Calculated properties

We ran PBEsol on an yttrium dopant on a barium site (next to 6 Al, 7 Ba, 2 Bi and 1 In) in Ba$_{10}$InAl$_{10}$Bi (Pmm2, No. 25) (doped with 10% yttrium) and found that its density of states within about 0.4 eV of the Fermi level is 0.564 states/eV per atom.
When ordered PtSi$_{0.5}$Ge$_{0.5}$ (Pmc2$_{1}$, No. 26) is calculated with r2SCAN+SOC, the density of states within about 0.4 eV of the Fermi level is 0.240 states/eV per atom.